Computed values

## rhombohedral Al₄InP₄Sb (R3m), neutral missing Sb atom, 40-atom cell
GGA-PBEsol results
total spin magnetic moment of the cell: 1 Bohr magnetons
highest spin moment of any atom: 0.165 Bohr magnetons

## trigonal disodium hexafluoroiridate (P3̄1m), neutral missing Na atom, 27-atom cell
PBEsol+SOC results
remark: doubtful: the moment doesn't fit the electron count, so bands are partly filled on this k-mesh
total spin magnetic moment of the cell: 1.701 Bohr magnetons
highest spin moment of any atom: 0.383 Bohr magnetons
max. abs. orbital moment on a single atom: 0.314 Bohr magnetons